Simulation summary

When SiF4* scission to SiF3* + F* on Si-terminated ZrSi2 (021) (axis convention c < a < b) is calculated with rev-vdW-DF2 (remark: this method missed its lab check; DFT didn't follow the whole path), the forward barrier E_a,fwd, referenced to the adsorbed reactant is 0.26 eV and the energy of the activated complex relative to the reactant in the gas phase is 0.05 eV.